freestanding (001)-oriented HfO₂ thin film 8 cation layers thick, cut from the ferroelectric orthorhombic Pca2_1 phase, polar axis: c, in-plane lattice: relaxed, areas: as cut, surfaces: bare, face labels: by as-cut polarization by r2SCAN+rVV10 (remark: not checked against measurements; the film left that phase as it relaxed, and what it became depends on the search) => mean cation Bader charge in cation layer 7 (counted from the polarization's positive face) 2.65 e, mean cation Bader charge in cation layer 8 (counted from the polarization's positive face) 2.59 e
freestanding (011)-oriented ZrO₂ thin film 8 cation layers thick, cut from the ferroelectric orthorhombic Pca2_1 phase, 2 adsorbed H₂O per face in a 38 Å² cell, negative face given 1 H⁺ taken from the positive face, polar direction c by r2SCAN+rVV10 (remark: not checked against measurements) => mean cation Bader charge in cation layer 7 (counted from the polarization's positive face) 2.68 e, mean cation Bader charge in cation layer 8 (counted from the polarization's positive face) 2.66 e
freestanding (011)-oriented Hf₀.₅Zr₀.₅O₂ thin film 8 cation layers thick, cut from the ferroelectric orthorhombic Pca2_1 phase, c-axis polarization, Hf and Zr occupying alternate planes, 1×2 lateral cell, adsorbed F⁻ on the positive face and F on O sites on the negative face, each at a coverage of 1 per 75 Å² by r2SCAN+rVV10 (remark: not checked against measurements) => mean cation Bader charge in cation layer 7 (counted from the polarization's positive face) 2.66 e, mean cation Bader charge in cation layer 8 (counted from the polarization's positive face) 2.62 e